hydrogen interstitial in melt-quenched amorphous InGaZnO$_4$ (3 K/ps), 168-atom sample no. 1 | HISS + transition-state theory with r2SCAN prefactors (remark: a learned potential made the glass; the activation energy is too high, to judge by measurements; corrected for the glass's own relaxation) | activation energy of the defect's diffusivity at charge +1, 100 to 400 °C: 1.42 eV | Arrhenius pre-exponential of the diffusivity as log10(D$_0$ in cm²/s), q = +1, T = 100–400 °C: -1.0